Simulation summary

formula  symmetry  system  functional  remark  result
trigonal Al2 Cu1 Hf2 Ni3  P3m1  (11-20) surface plane, 6.1 Å thick  r2SCAN+rVV10  -  density of states within about 0.2 eV of the Fermi level 0.790 states/eV per atom
tetragonal Ag1 Al1 Cu1  I4mm  -  PBEsol  -  theoretical band gap 0.00 eV
rhombohedral Bi1 I6 Na1 Tl2  R3  substitutional Pb impurity at the Tl site (Pb(Tl)) (site 1 of 2), dopant: Pb, 25%  r2SCAN  -  net spin moment of the cell 1 μB; largest spin moment on one atom 0.408 μB
monoclinic Cd7 Hg1 Se7 Te1  Cm  neutral Cd vacancy (V(Cd)) (site 1 of 7), 32-atom cell, chemical potentials of the pure elements  r2SCAN+rVV10  doubtful: it includes the strain energy of another functional's geometry  formation energy 3.33 eV
Li2YLuPt2Ge2  P-4m2  -  LDA  doubtful: it includes the strain energy of another functional's geometry  energy of mixing from LiLuPtGe and LiYPtGe in the F-43m structure 0.243 meV/atom
triclinic Fe4 O11 P2  P-1  -  HSE06  not the ground state  theoretical band gap 2.32 eV
ScZrP2  P4/mmm  (110) surface, 7.9 Å film  r2SCAN  -  density of states within about 0.2 eV of the Fermi level 0.258 states/eV per atom
orthorhombic Si6 Ta1 V2  C222  (0 0 1) surface plane, 12.8 Å thick  r2SCAN  -  work function 4.30 eV
orthorhombic N2 Ta1 W1  Cmc2₁  -  BEEF-vdW  -  density of states within about 0.2 eV of the Fermi level 0.438 states/eV per atom
orthorhombic Mo1 Ti3  Imma  (1 1 0) surface plane, 9.0 Å thick  PET-OMAD-S (machine-learned potential)  -  surface energy 1.87 J/m2
trigonal F3 Y1  P-3c1  (0001) surface plane, 10.4 Å thick  r2SCAN  -  electron affinity 1.08 eV
hexagonal Ag3 Te1  P6₃/mmc  (0001) surface plane, 4.7 Å thick  PET-MAD-S 1.6 (machine-learned potential)  -  surface energy 0.59 J/m2
cubic Cr1 Ir7  Fm-3m  substitutional Pt impurity at the Ir site (Pt(Ir)) (next to 12 Ir), 1 in every 28 substituted  OFR2  -  density of states within about 0.4 eV of the Fermi level 0.846 states/eV per atom; spin polarisation near the Fermi level 14.37 %; largest spin moment on one atom 2.353 μB
211 MAX phase Ti₂AlC  -  substitutional Au impurity at the Al site (Au(Al)), 1 in every 8 substituted  PBEsol  -  density of states within about 0.4 eV of the Fermi level 0.488 states/eV per atom
trigonal Mo5 Ta1  P-3m1  -  PET-MAD-S 1.6 (machine-learned potential)  -  bulk modulus 176 GPa
orthorhombic In1 N1 Y2  Cmcm  (1 1 0) surface plane, 10.3 Å thick  LDA  -  density of states within about 0.2 eV of the Fermi level 0.654 states/eV per atom
monoclinic Pd3 Sr2  C2/c  substitutional Ba impurity at the Sr site (Ba(Sr)), 1 in every 12 substituted  HSE06  -  density of states within about 0.4 eV of the Fermi level 0.215 states/eV per atom
PdNi  C2/m  -  PBEsol  -  lowest optical phonon at the zone centre (negative if imaginary) 106.5 cm⁻¹
monoclinic Al2 S2 Se1  C2/m  -  PET-MAD-S 1.6+D3(BJ) (machine-learned potential)  -  lowest optical phonon at the zone centre (negative if imaginary) 52.70 cm⁻¹
trigonal Ga1 Ni4 Sb1 Zr2  P-3m1  (10-10) surface plane, 3.6 Å thick  PBEsol  -  work function 3.73 eV
1T-TaS₂  P-3m1  -  optB88-vdW  -  density of states within about 0.4 eV of the Fermi level 0.488 states/eV per atom
orthorhombic O6 Pb3 Ru1  Cmc2₁  neutral interstitial H (Hᵢ), supercell size: 40 atoms  HSE06  -  theoretical widest gap near the Fermi level 0.915 eV; theoretical gap between filled and empty levels 0.915 eV; net spin moment of the cell 7 μB; largest spin moment on one atom 0.927 μB
orthorhombic Hf1 Mo1 O4  Cmmm  -  TM  -  density of states within about 0.4 eV of the Fermi level 0.315 states/eV per atom; spin polarisation near the Fermi level 98.86 %; largest spin moment on one atom 1.723 μB
Cu  -  Mo substitutional (Mo(Cu)), 1 in every 27 substituted  r2SCAN  doubtful  net spin moment of the cell 2.917 μB; largest spin moment on one atom 1.506 μB